HSE06 hybrid DFT predicts that an O vacancy defect complexed with a Li substitutional on Be in wurtzite BeO has a transition level above valence band (+1/0) of 4.59 eV, a transition level below conduction band (+1/0) of 4.98 eV, a transition level above valence band (0/-1) of 4.97 eV and a transition level below conduction band (0/-1) of 4.60 eV.
HSE06 hybrid DFT predicts that interstitial H in NaBa4Sb3O12 [Im-3m] (remark: further charges may be stable) has a transition level above valence band (+1/-1) of 3.43 eV and a transition level below conduction band (+1/-1) of 0.15 eV.
DD-RSH-CAM predicts that interstitial Mo in monoclinic ZrO2 [P21/c] (remark: further charges may be stable) has a transition level above valence band (+6/+5) of 0.98 eV, a transition level below conduction band (+6/+5) of 5.29 eV, a transition level above valence band (+5/+4) of 2.10 eV, a transition level below conduction band (+5/+4) of 4.17 eV, a transition level above valence band (+4/+3) of 2.51 eV and a transition level below conduction band (+4/+3) of 3.77 eV.
HSE06 hybrid DFT predicts that a Cr substitutional on Al in Al4Ba3O9 [P-1] (2i position, fractional coordinates 0.26, 0.72, 0.43) has a transition level above valence band (+2/+1) of 0.78 eV, a transition level below conduction band (+2/+1) of 4.64 eV, a transition level above valence band (+1/0) of 3.26 eV, a transition level below conduction band (+1/0) of 2.16 eV, a transition level above valence band (0/-1) of 4.47 eV and a transition level below conduction band (0/-1) of 0.94 eV.
r2SCAN meta-GGA predicts that a Cu substitutional on Zn in zincite (OZn) has a transition level above valence band (+1/0) of 0.05 eV.
r2SCAN with HSE06 band edges gives Mg on Al's site in kyanite-type Al2GeO5 [P-1] (site 2i at 0.45 0.71 0.7) (remark: further charges may be stable) a transition level above valence band (0/-1) of 1.31 eV and a transition level below conduction band (0/-1) of 4.72 eV.
HSE06 hybrid DFT gives a B substitutional on Sn in half-Heusler AuScSn a transition level above valence band (0/-1) of 0.03 eV and a transition level below conduction band (0/-1) of 0.28 eV.
DD-RSH-CAM gives a N vacancy defect in C5H5AgClN3O3 [P21212] (4c (0.07, 0.65, 0.17)) a transition level above valence band (+1/0) of 1.72 eV, a transition level below conduction band (+1/0) of 3.82 eV, a transition level above valence band (0/-1) of 3.84 eV and a transition level below conduction band (0/-1) of 1.71 eV.
HSE06 hybrid DFT predicts that an O vacancy defect in B15BaK7O30Y2 [R32] (remark: further charges may be stable) has a transition level above valence band (+2/0) of 2.98 eV and a transition level below conduction band (+2/0) of 3.20 eV.
HSE06 hybrid DFT gives Mg on Al's site in CaAl2O4 [P21/m] (site 2e at 0.35 0.25 0.87) (remark: further charges may be stable) a transition level above valence band (0/-1) of 0.68 eV and a transition level below conduction band (0/-1) of 6.20 eV.
r2SCAN with HSE06 band edges gives a P substitutional on S in rocksalt MgS a transition level above valence band (+3/+1) of 0.71 eV, a transition level below conduction band (+3/+1) of 3.09 eV, a transition level above valence band (+1/0) of 0.74 eV, a transition level below conduction band (+1/0) of 3.07 eV, a transition level above valence band (0/-1) of 1.37 eV and a transition level below conduction band (0/-1) of 2.44 eV.
r2SCAN with HSE06 band edges predicts that a Co substitutional on Al in AlCa3P3 [Pnma] has a transition level above valence band (+2/+1) of 0.03 eV, a transition level below conduction band (+2/+1) of 1.53 eV, a transition level above valence band (+1/0) of 0.19 eV, a transition level below conduction band (+1/0) of 1.37 eV, a transition level above valence band (0/-1) of 0.58 eV and a transition level below conduction band (0/-1) of 0.98 eV.